First-principles data

PET-OMat-S (machine-learned potential) gives SrNi2Ga3 (space group P6/mmm) a formation energy of -0.38 eV/atom.

DFT (PBEsol) gives ZrMoZn4 (space group F-43m) (+0.5% biaxial strain in the (111) plane) a density of states within about 0.2 eV of the Fermi level of 0.447 states/eV per atom, an energy relative to the unstrained cell of 0.683 meV/atom and a mean in-plane stress, positive in tension of 1.444 GPa.